Computed values

A surface Ti atom (bonded to 5 N, and to Cl of the adsorbate; 0.1 Å below the adsorbate-free surface's top heavy atom; one of 2 alike) beside intact adsorbed SiH2Cl2 on clean TiN(100) (θ = 0.86 nm⁻²) was studied in r2SCAN ΔSCF on r2SCAN+rVV10 geometries (remark: its lab check passed, but had no case like this; its calibration, in a metal, may not carry over; at best metastable, as a reacted form is lower), where its core-level Ti 2p3/2 binding energy (from the Fermi level, calibrated to one measured line) equals 454.72 eV.